DFT results

Compound & Case & Method & Remark & Core-level Ga 2p binding-energy shift (relative to its element's mean in the defect-free film) [eV] \\
\hline
a-InGaZnO₄ & Ga atom (with a share of the trapped electrons; neighbours O at 1.81, 1.86 and 1.92 Å; nearest metal In at 2.59 Å; 2.5 Å from the defect) at interstitial H (charge -1; as a hydroxyl; nearest metals Zn at 2.4 Å, Zn at 2.5 Å, Ga at 2.5 Å, Ga at 2.5 Å and In at 2.8 Å) & r2SCAN ΔSCF & not checked against measurements; a learned potential made the glass; metals trap two of the electrons, and in HSE06 such forms are almost never as stable as charge +1; without the cell's charged background, about 0.2 eV higher per unit of positive charge & -0.46 \\